Formula  System  Method  Remark  Free energy of activation ΔG_act (25 °C, max. rise from reactants or any prior minimum) [kJ/mol]  log10 of the pseudo-first-order Eyring rate constant per bond in s⁻¹ at 25 °C and 1 mol/L etchant
Ti–O bond cleavage in Ti(OH)₂F-OTi(OH)₃ (a cluster model of TiO₂) by H₂O₂ in aqueous solution with the reagent's O–O bond left intact  3 extra explicit H2O, [etchant] = 1 M, incoming ligand coordinates to the metal first  PBE0-D3(BJ)/SMD//B3LYP-D4  this method missed its lab check; the metal has fewer neighbors than in many solids, so may react far more easily than its film; the metal may hold too few waters; ωB97M-V's barriers on metals are below measured ones; forms with a further bridge, which can be much lower, were left out  39.8  5.8